First-principles data

crystal; space group; case; theory; remark; result
AlN(10-10) (clean surface); -; C atom (bonded to 3 H and C) of intact adsorbed EtOH, coverage 1.08 per nm²; PBEsol ΔSCF on r²SCAN+rVV10 geometries; "its lab check passed, but had no case like this; at best metastable, as a reacted form is lower"; EB(C 1s) (adsorbate-free surface E_vac = 0, calibrated to one experimental line) 290.59 eV
Si0.5Ge0.5(100)-(2×1):H (one H per dimer atom); -; etch step (*Ge)(*GeH)(*Si)SiH + HF(g) → (*Ge)(*GeH)SiHF + *SiH (HF breaking the Si-Si back bond), at the Si that starts bonded to H at 1.49, Si at 2.36, Ge at 2.40 and Ge at 2.45 Å, whose 2.36 Å bond breaks, 1.22 nm² cell; RPBE//r²SCAN+rVV10; "not checked against measurements; one random arrangement of the alloy"; "initial-state adsorption energy Ead (negative for binding) 0.03 eV; energy of the product state with respect to the non-interacting reactants -0.23 eV"
amorphous SiO2; -; one Kr atom, at one cell's bottleneck, in a ring of 7 Si and 7 O atoms, centred 2.19 Å from the nearest atom of the undisturbed glass, closest contact Kr to O 2.63 Å; r²SCAN on r²SCAN+rVV10 geometries; "not checked against measurements; a learned potential made the glass"; "gas permeation barrier, taken as the maximum insertion energy along the easiest path through the glass with respect to the free gas 2.00 eV; activation energy for diffusion, from the most stable site to the top of the easiest path through the glass 1.91 eV"
MnO + Br⁺ dissociation channel of the isolated, rearranged MnOBr⁺ ion; -; -; ωB97M-V//ωB97X-D3(BJ); not checked against measurements; dissociation energy D_0 5.43 eV
gas-phase dissociative ionization e⁻ + W(tBu)Cl5 → WCl5 + tBu⁺ + 2 e⁻; -; -; ωB97M-V//ωB97X-D3(BJ); not checked against measurements; thermodynamic energy threshold E_thr at 0 K 7.07 eV
short-circuited Rh(111)/wurtzite Al0.67Sc0.33N(0001)/Rh(111) capacitor; -; 8 cation planes thick, ordered alloy with zigzag chains of the rarer cation, fcc Rh strained to fit the film, abrupt single-domain model; TASK on r²SCAN+rVV10 geometries; not checked against measurements; out-of-plane electric field E_film (negative if opposed to the polarization P) 0.4 MV/cm
SiF2N(CH3)2 adsorbed on δ-Ni2Si(100) (b < a < c setting) with Ni termination; -; -; rev-vdW-DF2; -; "q_Bader(ads) 0.08 e; adsorbate-induced work function change, one adsorbate per 1.05 nm² -0.24 eV; highest harmonic vibrational frequency of the adsorbate 3002 cm-1"
amorphous In-Ga-Zn oxide (In:Ga:Zn = 1:1:2); -; "O atom (bonded to 2 In, 1 Ga and 1 Zn; 2.45 Å from the defect) at an O vacancy holding one H (charge +1; as H on metal; the missing O was bonded to 1 In, 1 Ga and 2 Zn; nearest metals Zn at 1.6 Å, In at 2.0 Å, Ga at 2.5 Å, Zn at 3.1 Å and Zn at 3.3 Å)"; r2SCAN meta-GGA; "not checked against measurements; a learned potential made the glass; includes a lasting rearrangement of the glass; without the cell's charged background, about 0.2 eV higher per unit of positive charge; with the core hole its sign may differ"; "O 1s binding energy shift without final-state effects, relative to the O average in the defect-free film -0.15 eV; initial-state O 1s core-level shift (CLS) from the same atom's binding energy in the pristine structure 0.07 eV"
Ge; -; Ti(Ge) center, net spin 0 μB at charge 0 and 1 μB at charge -1; HISS; such values missed their lab check; "vertical PL energy, conduction band electron captured by the defect at q = 0 0.72 eV; Franck-Condon photoionization energy for electron release from charge -1 0.80 eV; photon energy of vertical emission on hole capture at charge -1, if radiative 0.27 eV; vertical optical ionization energy, hole to the valence band, initial charge state 0 0.35 eV"
the reaction Ta((CH3)3CN)(N(CH3)2)3(g) + 2/3 Si3H8(g) → TaSi2(s) + CH3C(CH2)CH3(g) + 2 CH3NCH2(g) + 2 HCN(g) + 37/6 H2(g); -; -; RPBE//rev-vdW-DF2; this method missed its lab check, putting depositions too far uphill; "E_elec(products) − E_elec(reactants) 5.31 eV; free energy change of the reaction at 200 °C, 1 bar of each gas -1.92 eV; free energy change of the reaction at 300 °C, 1 bar of each gas -3.18 eV; free energy change of the reaction at 400 °C, 1 bar of each gas -4.45 eV"
baddeleyite-type HfO2; -; nearest-neighbor H(i)–H(i) pair, net spin 1 μB at charge -1 and 0 μB at charge -2, in a metastable form at charge -1; HSE06 hybrid DFT; "one charge is never the lowest (negative U); it has rearranged away from the named sites; the pair isn't bound at some charges; the carrier changes its orbital on the way; the host also self-traps holes; such barriers missed their lab check, and real ones can be far lower"; hole capture barrier from Marcus theory (initial charge state -2) 0.15 eV
Mo(N(CH3)2)4 adsorbed on Mo(110) precovered with 3.4 N(CH3)2 per nm²; -; 1.75 nm² cell; r²SCAN+rVV10//rev-vdW-DF2; the same calculation in rev-vdW-DF2 missed its lab check on clean surfaces; adsorbate binding energy (negative = attractive) -1.27 eV
gas-phase SbCl2(NCO) fragmentation yielding SbCl2 and NCO; -; -; ωB97M-V//ωB97X-D3(BJ); not checked against measurements; bond dissociation energy at 0 K 3.31 eV
diamond cubic Si; Fd-3m; Zn on Si's site, charge -1, spin 1/2, about Cs symmetry, nucleus: Si with 4 Si at 2.35 to 2.36 Å, 3.8 Å from the atom with the most spin; HSE06 hybrid DFT; -; "spin density integrated over the atom's Voronoi cell 0.030 electrons; s contribution to the site's PAW-sphere spin magnetisation 0.002 electrons; local p-channel spin population (PAW-sphere projection) 0.013 electrons; Nd↑ − Nd↓ in the atom's PAW sphere 0.001 electrons"
HfZrO4; Pc; F on O's site, polar orthorhombic phase, Hf and Zr in alternate (001) planes, charge 0, spin 1/2, on the O site with 1 Hf and 2 Zr at a mean 2.11 Å, about C1 symmetry, nucleus: Zr with 7 O at 2.07 to 2.22 Å, 3.33 Å from the atom with the most spin; DD-PBE0 on HSE06 geometries; "hardly checked against measurements for such a metal; much of the isotropic part may be the PAW potential's error; the isotropic part is numerically unsure by about 3 MHz; the orbital term is left out, and may be large; the isotropic part lacks core polarization"; ⁹¹Zr isotropic hyperfine coupling constant 16.1 MHz
non-crystalline Al2O3 with 7.2 surface OH groups per square nanometer; -; "reaction [C5H5N]* + MoO2Cl2 → [C5H5N]·MoO2Cl2 at a full inhibitor layer of pyridine (bound by pyridine → pyridine*; 0.9 per nm²), 1.11 nm² cell"; HSE06-D3(BJ)//r²SCAN+rVV10; "not checked against measurements; one patch of a glass that a learned potential made; the slab has a lower form"; "ΔE‡ relative to the separated reactants -0.21 eV; activation energy from the adsorbed state 1.70 eV; ΔE_rxn (separated reactants → adsorbed products) -0.73 eV; ΔE, separated reactants → separated products 0.61 eV"